Computed values

* MnBi2P2I2 (R-3m), isolated sheet, 2L: rev-vdW-DF2 workfunction 4.89 eV